Simulation summary

PBE run on Zr3Mo3Si2 (R32) (remark: doubtful: it includes the strain energy of another functional's geometry) finished: energy of formation = -0.28 eV per atom
SevenNet-l3i5+D3(BJ) (machine-learned potential) run on GeC3O8 (C2) finished: bulk modulus = 85 GPa
GW (G0W0 from PBE) run on H2SeO3 (P1, #1) finished: calculated band gap = 6.75 eV
rev-vdW-DF2 run on BiAgPCl (Pmn2_1, #31), +1.5% uniaxial strain along [100] finished: calculated band gap = 0.65 eV
SevenNet-l3i5 (machine-learned potential) run on Hg3LiO2 (R-3m, #166) finished: energy of formation = -0.34 eV per atom
PET-MAD-S 1.6 (machine-learned potential) run on Nb3HfN4 (R-3m, #166) finished: shear modulus (Hill average) = 89.67 GPa, Young's modulus (Hill average) = 239.9 GPa, elastic constant C11 = 364.9 GPa, elastic constant C12 = 153.8 GPa, elastic constant C13 = 216.5 GPa, elastic constant C33 = 311.5 GPa
B3LYP run on ordered Ge0.75Si0.25 (R3m, #160), +1.2% shear strain between [0001] and [11-20] finished: calculated smallest direct gap = 1.392 eV
PBE run on ZrWS2Se2 (P3m1, #156) finished: density of states within about 0.2 eV of the Fermi level = 0.324 states/eV per atom
r2SCAN+rVV10 run on brucite-type CdH2O2 finished: lattice constant a = 3.511 Å, lattice constant c = 4.551 Å, density = 5.006 g/cm³, mean distance to the nearest neighbour = 1.238 Å, shortest distance from O to its first shell of neighbours = 0.969 Å, longest distance from O to its first shell of neighbours = 0.969 Å [experimental value: a = 3.47 Å (brucite), density = 4.8 g/cm³ (298 K)]
PBEsol run on VHfO4 (R-3m, #166) finished: volume = 9.6 Å³ per atom
PBEsol run on GaNbC2 (P-3m1, #164), on the lattice of NbSiC2 finished: mean distance to the nearest neighbour = 2.016 Å, mean distance from the Ga site to its 5 nearest neighbours = 2.124 Å
PBEsol run on WTiCP (R3m, #160), +3.6% biaxial strain in the (10-10) plane finished: strain normal to the (10-10) plane = -2.377 %
PBE run on Cd2SrAs2 (P-3m1, #164) finished: calculated band gap = 0.27 eV
PBE run on ordered ZnS0.5Se0.5 (P-4m2, #115) finished: mean electron mass = 0.13 electron masses
MACE-MPA-0 (machine-learned potential) run on ordered Si0.5Ge0.5 (P6_3/mmc, #194) finished: shear modulus (Hill average) = 21.51 GPa, Young's modulus (Hill average) = 59.01 GPa, energy relative to the Imm2 structure = 337.2 meV/atom, Poisson's ratio (Hill average) = 0.372, longitudinal speed of sound in a polycrystal = 4.810 km/s, transverse speed of sound in a polycrystal = 2.175 km/s
PBEsol run on MnFe2Pd2Ni7 (P4mm), +2% biaxial strain in the (001) plane, other dimensions held finished: mean distance to the nearest neighbour = 2.515 Å, shortest distance from Fe to its first shell of neighbours = 2.460 Å, longest distance from Fe to its first shell of neighbours = 2.604 Å